Formula & Space group & Case & Method & Remark & Result \\
\hline
InN(11$\bar{2}$0) surface without adsorbates & - & reaction Ga(C2H5)3(g) → Ga(C2H5)2* + C2H5* (dissociative adsorption; Ga(C2H5)2 goes to the N atom and C2H5 to the In atom) at two bonded surface atoms (bare In and bare N), 1.40 nm² cell & ωB97M-V//r²SCAN+rVV10 & r2SCAN+rVV10 missed its lab check on barriers & activation energy with respect to the adsorbed reactant 0.27 eV; ΔE$_{TS}$ with reactants at infinite separation as reference -2.20 eV; reverse reaction barrier 0.43 eV \\
amorphous Ga-Zn-O with Ga:Zn = 1:5 & - & Ga atom (bonded to 3 O and 1 H; to 4 O without the defect; 1.74 Å from the defect) at an O vacancy holding one H (charge +1; as H on metal; the missing O was bonded to 2 Ga and 1 Zn; nearest metals Ga at 1.9 Å, Ga at 2.0 Å, Zn at 2.6 Å, Zn at 3.0 Å and Zn at 3.4 Å) & HSE06 on r²SCAN geometries & such values missed their lab check; a learned potential made the glass & ⁷¹Ga C_Q 23.5 MHz \\
gallium nitride (GaN) & - & Sc$_{Ga}$–N$_{i}$ pair, net spin 2 μB at charge +1 and 1 μB at charge 0 & DD-r²SCAN & such values missed their lab check & emission linewidth at 0 K for electron capture by the +1 charge state 0.51 eV; emission linewidth at 0 K for hole capture by the 0 charge state 0.47 eV \\
dissociation of adsorbed PtO(acac) into adsorbed PtO and adsorbed acetylacetonate on the (111) surface of Pt & - & acac: acetylacetonate & harmonic transition-state theory on RPBE//rev-vdW-DF2 & - & log10 of the forward rate constant in s⁻¹ at 200 °C 3.9; log10 of the forward rate constant in s⁻¹ at 300 °C 5.7; log10 of the forward rate constant in s⁻¹ at 400 °C 7.0; log10 of the site-normalized backward rate constant in s⁻¹ at unit coverages, 300 °C 7.6 \\
OH-terminated α-Al$_{2}$O$_{3}$(0001) with 15.3 bridging OH nm⁻² & - & band of the Al-O stretch of OH bonded to two Al and Hf (mixed with the C-C stretch of CH3 bonded to C; one mode per cell) at the reacting site after the step O-H* + Hf(MeCp)2Me(OMe) → O-Hf(MeCp)2(OMe)* + CH4, 1.4 nm² cell & PBEsol & such values missed their lab check in r2SCAN+rVV10; the product may have lower forms & ν̃_harm 624 cm^-1 \\
β-Si$_{3}$N$_{4}$(0001) with 6.0 NH$_{2}$/nm² and 6.0 NH/nm² & - & band of the Si-N stretch of NH2 bonded to Si (3 modes per cell) at the reacting site before the step N-H* + Ru(EtCp)(dmpd) → N-Ru(EtCp)* + Hdmpd (dmpd = 2,4-dimethylpentadienyl), 1.5 nm² cell & PBEsol & not checked against measurements; rough, from few k-points & infrared band strength per cell, summed over the two in-plane axes 370 km/mol \\
Ir & Fm-3m & cleavage through a sheet of Cr on Ir sites in the (111) plane, 3.91 Cr per nm² or 1 per 4 primitive cells of the plane, neutral cell, cut between atomic planes 2.22 Å apart & PBEsol on rescaled r²SCAN geometries & the same calculation in r2SCAN missed its lab check & relaxed ΔW$_{sep}$ per Cr atom (bulk-to-surface E$_{seg}$, negative if embrittling) 0.51 eV; relaxed (W$_{sep}$ − W$_{sep}$,pure)/W$_{sep}$,pure 6.1 % \\
amorphous In2O3 & - & In atom (bonded to 6 O at 2.14 to 2.19 Å), defect-free, quenched sample 7 & r2SCAN & such values missed their lab check, which had only other elements; a learned potential made the glass & QCC C_Q for In-115 87 MHz; quadrupolar asymmetry parameter η$_{Q}$ 0.53 \\
bare tetragonal SrTiO3(001), TiO2-ended & - & ordered monolayer of the sulfonic acid C8H18O3S (R-SO3H → RSO3* + H*, R = octyl, H* on a surface anion) & rev-vdW-DF2 & this kind of calculation missed its lab check & SAM packing density with the lowest energy per adsorbate (2.2 vs 3.3 vs 4.95) 3.30 molecules/nm² \\
GaP (F-43m) with S replacing 3.12% of the P atoms (7.7×10²⁰ cm⁻³) & - & periodic array of neutral dopants, at the undoped r2SCAN lattice, no spin-orbit coupling & LAK on r²SCAN geometries & the same calculation in HSE06 missed its lab check & rigid-band electron optical effective mass of the undoped host at equal carrier density 0.443 m0; unscreened intraband plasma energy ħω_p of the dopant-free host with the Fermi level rigidly shifted to the same electron density 1.55 eV \\
gaseous InMe2(NMe2) & - & name: (dimethylamido)dimethylindium & G0W0@ωB97X-D3(BJ)//ωB97X-D3(BJ) & not checked against measurements & vertical ionization energy from occupied level 2 (counted from the HOMO, degenerate levels as one) 9.6 eV; vertical ionization energy from occupied level 3 (counted from the HOMO, degenerate levels as one) 10.0 eV; vertical ionization energy from occupied level 4 (counted from the HOMO, degenerate levels as one) 12.6 eV; vertical ionization energy from occupied level 5 (counted from the HOMO, degenerate levels as one) 12.7 eV; vertical ionization energy from occupied level 6 (counted from the HOMO, degenerate levels as one) 13.4 eV; vertical ionization energy from occupied level 7 (counted from the HOMO, degenerate levels as one) 13.8 eV \\
alpha-quartz germania & - & Mg$_{Ge}$ defect, net spin 1 μB at charge +1 and 0 μB at charge 0 & HISS & it has rearranged away from the named sites; the same atoms are lower as another defect; such values missed their lab check & reorganisation energy λ for q = +1, starting at the q = 0 equilibrium geometry 1.45 eV; Huang–Rhys factor in charge state +1, starting from the geometry of charge state 0 38; effective phonon energy ħΩ in charge state +1, along the +1/0 configuration coordinate 33 meV; reorganisation energy λ for q = 0, starting at the q = +1 equilibrium geometry 1.56 eV; Huang–Rhys factor in charge state 0, starting from the geometry of charge state +1 36; effective phonon energy ħΩ in charge state 0, along the +1/0 configuration coordinate 38 meV \\
molybdenum (Mo) & No. 229 & Ti_Mo-B_i pair, 108-site supercell, 3.50 Å apart, sharing 2 host neighbours, B beside 6 Mo & r2SCAN & - & shortest B-Mo interatomic distance 1.98 Å \\
single Mg atom on freestanding 1T-SnS$_{2}$ monolayer with one S vacancy in the top S layer & - & - & HSE06+rVV10 on r²SCAN+rVV10 geometries & the same calculation in r2SCAN+rVV10 missed its lab check; a lower state that displaces an atom of the sheet isn't counted & E$_{sheet}$ + E$_{free}$ atom − E$_{sheet}$+atom at the most stable site 2.84 eV; relative energy of the deepest site (zero: adatom on pristine sheet) -0.67 eV \\
BN & - & recoiling N atom, hexagonal BN structure, bonded to 3 B, 192-atom cell at 0 K, at r2SCAN+rVV10's lattice, kicked along [0 -1 1 0.32], 63° from pointing at a bonded neighbour, on a line that passes 1.2 Å from the B atom 2.6 Å ahead & r²SCAN molecular dynamics & not checked against measurements & TDE for any surviving defect 23.7 eV; displacement threshold T$_{d}$ for generating any Frenkel pair 23.7 eV \\
hydrogen-terminated germanium (111) with one Ge-H bond per top-layer atom & - & etch step (*Ge)GeF3 + HF(g) + NH3(g) → *GeH + GeF4(g) + NH3(g) (HF breaking the last Ge-Ge back bond, with NH3 as the proton's relay; once the site has reacted with 2 HF), 1.25 nm² cell & HSE06-D3(BJ)//r²SCAN+rVV10 & not checked against measurements; may include the relief of strain in an etched pit & E$_{rxn}$ (non-interacting products minus non-interacting reactants) 0.24 eV; energy of the adsorbed products relative to the separated reactants -0.24 eV; energy change on desorption of both gaseous product molecules 0.48 eV \\
silanol-terminated SiO$_{2}$ (α-cristobalite, (101) face) with 4.9 single ≡Si–OH sites per nm² & - & Zr atom (in a molecule with no bond to the surface; bonded to 4 N) of intact adsorbed Zr(NMe2)4, coverage 0.61 per nm² & PBEsol ΔSCF on r²SCAN+rVV10 geometries & its lab check passed, but had no case like this; its calibration, in a metal, may not carry over; at best metastable, as a reacted form is lower; less sure for a transition metal in a compound & Zr 3d5/2 core ionization energy (relative to the vacuum level of the surface with no adsorbate, calibrated using one experimental peak) 185.71 eV \\
supported 2-atom Ru cluster on adsorbate-free C54-TiSi$_{2}$(001) & - & lowest form found, including any reaction with the surface & RPBE & the same calculation in r2SCAN+rVV10 missed its lab check; it reacts with the surface, and a lower structure may well be missing; the thin slab distorts; the surface is metastable, as it has a lower form & ΔE per atom relative to bulk metal -1.10 eV; mean adsorption energy per atom relative to free atoms (positive = exothermic) 7.08 eV \\
palladium silicide (Pd$_{2}$Si) & No. 189 & Ni in solid solution, rich limits set by the pure elements or spontaneous vacancies, ignoring other compounds & optB86b-vdW on r²SCAN geometries & the same calculation in r2SCAN missed its lab check & equilibrium activation energy for diffusion by the Pd vacancy mechanism, relative to its most stable site (Pd-rich limit) 2.92 eV; equilibrium activation energy Q for diffusion via Pd vacancies in the Si-rich limit, measured from its lowest-energy site 1.77 eV \\
single C atom inserted into amorphous Al$_{60}$Ti$_{40}$ & - & in one cell, at the most stable site, with nearby atoms Ti 2.03, Ti 2.04, Al 2.07, Ti 2.12, Ti 2.18, Ti 2.18 Å away, without zero-point energy & r2SCAN & not checked against measurements; a learned potential made the glass & heat of solution per atom at the most favorable site, relative to diamond -1.21 eV \\
amorphous Ga-Zn oxide (Ga:Zn = 1:1) & - & O atom (bonded to 2 Ga and 1 Zn; 3.83 Å from the defect) at interstitial H (charge -1; as H on metal; nearest metals Zn at 1.6 Å, Zn at 1.8 Å, Ga at 3.1 Å, Ga at 3.1 Å and Zn at 3.3 Å) & r2SCAN & such values missed their lab check; a learned potential made the glass; usually not the lowest form at this charge & electric quadrupole coupling constant C_Q of the O-17 nucleus 5.40 MHz; quadrupolar asymmetry parameter η$_{Q}$ 0.73 \\
SiH$_{2}$I$_{2}$(ads) → SiH$_{2}$I(ads) + I(ads) on Si-terminated CoSi$_{2}$(111), CH$_{2}$CHCH$_{2}$-precovered at 6.3 nm⁻² & - & 1.12 nm² cell & harmonic transition-state theory on RPBE//rev-vdW-DF2 & the surface itself rearranges; the search may have missed a lower arrangement of the layer; a lower path may have been missed; no saddle, and the path may rise further; the reactant is unbound in this method, so this means little & log10 of the forward rate constant in s⁻¹ at 200 °C -14.9; log10 of the forward rate constant in s⁻¹ at 300 °C -10.1; log10 of the forward rate constant in s⁻¹ at 400 °C -6.8 \\
gallium arsenide (GaAs) & - & C$_{As}$–Se$_{As}$ pair, charge 0, atom: Ga with 1 C at 2.02 Å, 2 As at 2.49 Å and 1 Se at 2.69 Å, 2.0 Å from the defect & PBEsol ΔSCF on r²SCAN geometries & such values missed their lab check, which had only other elements; one k-point can split like atoms by about 0.3 eV & Ga 2p core-level binding energy shift from the defect-free crystal 0.21 eV \\
gas-phase proton-transfer ligand exchange between WOCl$_{4}$ and HN(CH$_{3}$)$_{2}$ forming WO(N(CH$_{3}$)$_{2}$)Cl$_{3}$ + HCl & - & - & transition-state theory with Eckart tunneling on r²SCAN-D4//ωB97X-D3(BJ) & the same calculation in ωB97M-V missed its lab check on rates & log10 rate constant (cm3 molecule-1 s-1, 100 °C, high-P limit) -17.6; log10 rate constant (cm3 molecule-1 s-1, 200 °C, high-P limit) -17.0; log10 rate constant (cm3 molecule-1 s-1, 300 °C, high-P limit) -16.5; log10 rate constant (cm3 molecule-1 s-1, 400 °C, high-P limit) -16.1 \\